DFT results

DFT (r2SCAN) gives BaSI (Immm) an electron effective mass of 0.81 electron masses.

r2SCAN+SOC predicts that ordered Hg0.25Zn0.75S0.25Te0.75 (R3m, #160) has a volume of 28 Å³ per atom.

HSE06+D3(BJ) predicts that Ti3Sn2S5Se5 (P3m1, #156) (remark: doubtful) has a calculated smallest direct gap of 0.596 eV.

GFN1-xTB (tight binding) predicts that GeSi5 (Imm2, #44) (+1% uniaxial strain along [001]) has a calculated band gap of 0.4 eV.

hybrid DFT (HSE06) predicts that BaNi2Ge2O7 (I4/mmm, #139) (remark: not the ground state) has a formation energy of -1.8 eV per atom.

r2SCAN+D3(BJ) gives ordered Cd0.2Hg0.4Zn0.4O (R3m, #160) a volume of 14 Å³ per atom.

DFT-PBEsol gives Zr2Co2Sn (Cmmm, #65) an elastic Debye temperature of 322.2 K.

DFT (r2SCAN) gives Sc2PtGa3 (P3m1, #156) (remark: without LO-TO splitting) a highest zone-center phonon of 241 cm⁻¹.